Simulation summary

DFT (PBEsol) run on Mo2Ag2Cu (I4mm), at 4 GPa finished: volume = 14.6 Å³ per atom
rVV10 run on Sn3S2Se4 (Cm), +1% biaxial strain in the (001) plane finished: energy relative to the unstrained cell = 1.033 meV/atom, mean in-plane stress, positive in tension = 0.627 GPa
DFT (PBEsol) run on GaZn₂Y₃ (P4/mmm) finished: resistivity times mean free path, ρλ (in the basal plane) = 14.38 10⁻¹⁶ Ω m², resistivity times mean free path, ρλ (along c) = 20.40 10⁻¹⁶ Ω m², Poisson's ratio (Hill average) = 0.271, longitudinal speed of sound in a polycrystal = 4.497 km/s, transverse speed of sound in a polycrystal = 2.522 km/s, elastic Debye temperature = 298.8 K
DFT (PBEsol) run on Ge₃Si₄ (R-3m) (remark: without LO-TO splitting) finished: highest zone-center phonon frequency = 482 cm⁻¹